DFT results

Within PW6B95-D3(BJ)//ωB97X-D3(BJ), the reactant complex of the gas-phase protolysis ScCp2Cl + CH3OH → Sc(CH3O)Cp2 + HCl (singlet spin state) (remark: not checked against measurements) is found to have a ΔH(298 K) relative to separated reactants of -77.9 kJ/mol.
the reactant complex of the gas-phase reaction MoO2(acac)2 + cyclo[NHSiH2NHSiH2] → MoO2(NHSiH2NHSiH2OC(CH3)(CHC(O)(CH3)))(acac) (singlet; second reactant: a molecular model of a silazane ring of two Si; surface modeled: silicon nitride; acac: acetylacetonate) was studied in r2SCAN-D4//ωB97X-D3(BJ) (remark: not checked against measurements; a structure keeps a stray imaginary mode), where its ΔH(298 K) relative to separated reactants equals -32.9 kJ/mol.
Within PBE0-D3(BJ)//ωB97X-D3(BJ), the reactant complex of the gas-phase protolysis InF3 + (CH3)3CNH2 → In((CH3)3CNH)F2 + HF (singlet) (remark: not checked against measurements) is found to have a ΔH(298 K) relative to separated reactants of -164.5 kJ/mol.
the pre-reactive complex of CH$_3$CH(CH$_3$)OH and Co(acac)2 on the gas-phase protolysis path eliminating acacH to give Co(CH$_3$CH(CH$_3$)O)(acac) (quartet; Hacac: acetylacetone (enol), acac: acetylacetonate) was studied in r2SCAN-D4//ωB97X-D3(BJ) (remark: not checked against measurements), where its ΔH(298 K) relative to separated reactants equals -27.9 kJ/mol.
the reactant complex of the gas-phase ligand exchange W((CH3)3CN)2(N(CH3)2)2 + SiH2Cl2 → W((CH3)3CN)2(N(CH3)2)Cl + SiH2ClN(CH3)2 (singlet spin state) was studied in r2SCAN-D4//ωB97X-D3(BJ) (remark: not checked against measurements), where its ΔH(298 K) relative to separated reactants equals -17.1 kJ/mol.
Within r2SCAN-D4//ωB97X-D3(BJ), the reactant complex of the gas-phase silylation MoO2(acac)2 + SiH2Cl2 → MoO2(SiHCl2)(acac) + Hacac (singlet; Hacac: acetylacetone (enol), acac: acetylacetonate) (remark: not checked against measurements) is found to have a ΔH(298 K) relative to separated reactants of -26.1 kJ/mol.
the product complex of the gas-phase reaction Hf(CH3O)(MeCp)2(CH3) + SiH(NH2)3 → HfH(MeCp)2(CH3) + Si(NH2)3(OCH3) (singlet; second reactant: a molecular model of a hydride on nitride; surface modeled: silicon nitride) was studied in PW6B95-D3(BJ)//ωB97X-D3(BJ) (remark: not checked against measurements), where its ΔH(298 K) relative to separated reactants equals -5.2 kJ/mol.
an intermediate of the gas-phase ligand exchange Mo(N(CH3)2)4 + SiH2I2 → Mo(N(CH3)2)3I + SiH2IN(CH3)2 (singlet, with both the old and the new bonds) was studied in PBE0-D3(BJ)//ωB97X-D3(BJ) (ωB97X-V for some structures) (remark: not checked against measurements), where its ΔH(298 K) relative to separated reactants equals -5.6 kJ/mol.
Within ωB97M-V//ωB97X-D3(BJ), the product complex (PC) for SiH$_3$N(CH$_3$)$_2$ + CH$_3$C(O)OH → SiH$_3$OC(CH$_3$)(O) + HN(CH$_3$)$_2$ (protolysis, gas phase) (singlet spin state) (remark: not checked against measurements) is found to have a ΔH(298 K) relative to separated reactants of -72.6 kJ/mol.
the reactant complex of the gas-phase protolysis MoCl4 + CH3CH2OH → Mo(CH3CH2O)Cl3 + HCl (triplet) was studied in ωB97M-V//ωB97X-D3(BJ) (remark: not checked against measurements), where its ΔH(298 K) relative to separated reactants equals -82.1 kJ/mol.
the initial complex of SiH$_2$ClCH$_3$ with Al(CH$_3$)$_3$ on the gas-phase ligand-exchange pathway to SiH$_2$(CH$_3$)$_2$ + Al(CH$_3$)$_2$Cl (singlet spin state) was studied in r2SCAN-D4//ωB97X-D3(BJ) (remark: not checked against measurements), where its ΔH(298 K) relative to separated reactants equals -29.3 kJ/mol.
Within PW6B95-D3(BJ)//ωB97X-D3(BJ), the reactant complex of the gas-phase reaction HfCp2Cl2 + Si(NH2)4 → Hf(NH2)CpCl2 + Si(NH2)3(cyclo[CHCHCHCHCH]) (singlet; second reactant: a molecular model of an amino group; surface modeled: silicon nitride) (remark: not checked against measurements) is found to have a ΔH(298 K) relative to separated reactants of -35.5 kJ/mol.
Within PW6B95-D3(BJ)//ωB97X-D3(BJ), the reactant complex of the gas-phase ligand exchange Cu(P(CH3)3)(acac) + BH3 → CuH(P(CH3)3) + BH2OC(CH3)(CHC(CH3)(O)) (singlet; acac: acetylacetonate) (remark: not checked against measurements) is found to have a ΔH(298 K) relative to separated reactants of -122.6 kJ/mol.
the reactant complex of the gas-phase protolysis WOF4 + CH3C(O)OH → WO(CH3C(O)O)F3 + HF (singlet) was studied in ωB97M-V//ωB97X-D3(BJ) (remark: not checked against measurements), where its ΔH(298 K) relative to separated reactants equals -97.6 kJ/mol.
the pre-reaction complex of the gas-phase oxidative addition RuCl2(CO)2 + SiH2Cl2 → RuH(SiHCl2)Cl2(CO)2 (singlet state) was studied in ωB97M-V//ωB97X-D3(BJ) (remark: not checked against measurements), where its ΔH(298 K) relative to separated reactants equals -67.2 kJ/mol.
the product adduct Sb(N(CH$_3$)$_2$)2I···HN(CH$_3$)$_2$ of the gas-phase protolysis of Sb(N(CH$_3$)$_2$)3 by HI (singlet spin state) was studied in PW6B95-D3(BJ)//ωB97X-D3(BJ) (remark: not checked against measurements), where its ΔH(298 K) relative to separated reactants equals -136.0 kJ/mol.
Within r2SCAN-D4//ωB97X-D3(BJ) (ωB97X-V for some structures), an intermediate minimum on the potential energy surface for the gas-phase ligand exchange NiCl$_2$ + AlI$_3$ → NiClI + AlClI$_2$ (S = 1, with both the original and the newly formed bonds) (remark: not checked against measurements) is found to have a ΔH(298 K) relative to separated reactants of -171.4 kJ/mol.
the pre-reaction complex of the gas-phase protolysis RuCl4 + H2O2 → Ru(OOH)Cl3 + HCl (singlet state) was studied in ωB97M-V//ωB97X-D3(BJ) (remark: not checked against measurements; a ground state's spin is unsure), where its ΔH(298 K) relative to separated reactants equals -53.9 kJ/mol.
the reactant complex of the gas-phase ligand exchange InCl3 + Si(CH3)3(N(CH3)2) → In(N(CH3)2)Cl2 + SiCl(CH3)3 (singlet spin state) was studied in PW6B95-D3(BJ)//ωB97X-D3(BJ) (remark: not checked against measurements), where its ΔH(298 K) relative to separated reactants equals -133.8 kJ/mol.
the product complex (PC) for the ligand exchange MoO$_2$F$_2$(g) + BCl$_3$(g) → MoO$_2$ClF(g) + BCl$_2$F(g) (singlet spin state) was studied in PBE0-D3(BJ)//ωB97X-D3(BJ) (remark: not checked against measurements), where its ΔH(298 K) relative to separated reactants equals -65.2 kJ/mol.
the pre-reaction complex of the gas-phase protolysis RuF5 + CH3CH(CH3)OH → Ru(CH3CH(CH3)O)F4 + HF (quartet state) was studied in PW6B95-D3(BJ)//ωB97X-D3(BJ) (remark: not checked against measurements), where its ΔH(298 K) relative to separated reactants equals -167.6 kJ/mol.
Within PBE0-D3(BJ)//ωB97X-D3(BJ), an intermediate minimum on the potential energy surface for the gas-phase ligand exchange Sc(CH$_3$)Br$_2$ + Al(CH$_3$)$_3$ → Sc(CH$_3$)$_2$Br + Al(CH$_3$)$_2$Br (spin multiplicity 1, containing both the breaking and the forming bonds) (remark: not checked against measurements) is found to have a ΔH(298 K) relative to separated reactants of -142.2 kJ/mol.
the product complex of the gas-phase protolysis Rh(CH2CHCHCH2)Cp + HBr → Rh(CH2CHCHCH2)Br + CpH (singlet) was studied in ωB97M-V//ωB97X-D3(BJ) (remark: not checked against measurements), where its ΔH(298 K) relative to separated reactants equals -28.5 kJ/mol.
the product complex of the gas-phase abstraction V(N(CH3)2)4 + OH → V(CH3NCH2)(N(CH3)2)3 + H2O (S = 1) was studied in r2SCAN-D4//ωB97X-D3(BJ) (remark: not checked against measurements), where its ΔH(298 K) relative to separated reactants equals -146.8 kJ/mol.
Within r2SCAN-D4//ωB97X-D3(BJ), the product complex of the gas-phase protolysis NiCp(NO) + CH3OH → Ni(CH3O)(NO) + CpH (singlet spin state) (remark: not checked against measurements; spin-contaminated) is found to have a ΔH(298 K) relative to separated reactants of 91.7 kJ/mol.
the reactant complex of the gas-phase protolysis MoHCp2I + HI → MoCp2I2 + H2 (singlet spin state) was studied in ωB97M-V//ωB97X-D3(BJ) (remark: not checked against measurements), where its ΔH(298 K) relative to separated reactants equals -19.0 kJ/mol.
Within PBE0-D3(BJ)//ωB97X-D3(BJ), the reactant complex of the gas-phase ligand exchange VCl4 + Zn(C2H5)2 → V(C2H5)Cl3 + Zn(C2H5)Cl (doublet) (remark: not checked against measurements) is found to have a ΔH(298 K) relative to separated reactants of -18.3 kJ/mol.
the pre-reaction complex of the gas-phase protolysis W(NH$_2$)Cl$_5$ + NH$_3$ → W(NH$_2$)$_2$Cl$_4$ + HCl (singlet spin state) was studied in r2SCAN-D4//ωB97X-D3(BJ) (remark: not checked against measurements), where its ΔH(298 K) relative to separated reactants equals -43.3 kJ/mol.
Within PBE0-D3(BJ)//ωB97X-D3(BJ), the reactant complex of the gas-phase ligand exchange ScCp2Cl + SiH3N(CH3)2 → Sc(N(CH3)2)Cp2 + SiH3Cl (singlet spin state) (remark: not checked against measurements) is found to have a ΔH(298 K) relative to separated reactants of -54.7 kJ/mol.
Within ωB97M-V//ωB97X-D3(BJ), the reactant complex of the gas-phase protolysis W((CH3)3CN)2(N(CH3)2)2 + N2H4 → W((CH3)3CN)2(N(CH3)2)(NH2NH) + HN(CH3)2 (singlet spin state) (remark: not checked against measurements) is found to have a ΔH(298 K) relative to separated reactants of -24.5 kJ/mol.
Within PW6B95-D3(BJ)//ωB97X-D3(BJ), the reactant complex of the gas-phase abstraction Rh(C2H4)2(acac) + F → Rh(CH3C(O)CHC(CH2)O)(C2H4)2 + HF (doublet; acac: acetylacetonate) (remark: not checked against measurements) is found to have a ΔH(298 K) relative to separated reactants of -224.8 kJ/mol.
the product complex (PC) for the ligand exchange Nb(CH$_3$)$_2$F$_3$(g) + Al(CH$_3$)$_3$(g) → Nb(CH$_3$)$_3$F$_2$(g) + Al(CH$_3$)$_2$F(g) (singlet spin state) was studied in PBE0-D3(BJ)//ωB97X-D3(BJ) (remark: not checked against measurements), where its ΔH(298 K) relative to separated reactants equals -120.8 kJ/mol.